{"compound": "Zn4Au2Ni", "space_group": "I4/mmm", "method": "r²SCAN", "states at the Fermi level per eV per atom of its element (Ni 3d)": 0.50, "states at the Fermi level per eV per atom of its element (Au 5d)": 0.079, "states at the Fermi level per eV per atom of its element (Zn 3d)": 0.009}
{"compound": "CuPdNi2", "space_group": "P4/mmm", "method": "r²SCAN", "volume [Å³ per atom]": 11.9}
{"compound": "CoMn5(PO4)6", "space_group": "P1", "method": "r2SCAN+U", "volume [Å³ per atom]": 11.9}
{"compound": "Sc4Rh2Pd3", "space_group": "P-3m1", "method": "r²SCAN", "interband ε2 (0.5 eV)": 67, "interband ε2 (0.75 eV)": 52, "interband ε2 (1 eV)": 40, "interband ε2 (1.25 eV)": 27, "interband ε2 (1.5 eV)": 19, "interband ε2 (2 eV)": 13}
{"compound": "Al2BaSb2O7", "space_group": "R32", "method": "r²SCAN", "electrons per atom (filled shells, Ba 5p)": 5.9, "band centre from the valence band top (filled shells, Ba 5p) [eV]": -10.74, "electrons per atom (filled shells, Al 3p)": 0.7, "band centre from the valence band top (filled shells, Al 3p) [eV]": -3.40, "electrons per atom (filled shells, Sb 5s)": 1.4, "band centre from the valence band top (filled shells, Sb 5s) [eV]": -5.69}
{"compound": "ScHf2Co3", "space_group": "P4/mmm", "method": "r²SCAN", "mean interband ε2 from 800 to 2500 nm": 13}
{"compound": "CuPt2Mn", "space_group": "I4/mmm", "method": "r²SCAN", "shear modulus [GPa]": 78.7, "Young's modulus [GPa]": 208, "Poisson ratio": 0.32, "density [g/cm³]": 15, "hydrostatic bulk modulus [GPa]": 193, "universal anisotropy index": 0.72}
{"compound": "MnAlGe", "space_group": "Amm2", "method": "r²SCAN", "mean Bader basin volume (Mn) [Å³]": 14.8, "mean Bader basin volume (Al) [Å³]": 10.9, "mean Bader basin volume (Ge) [Å³]": 22.6}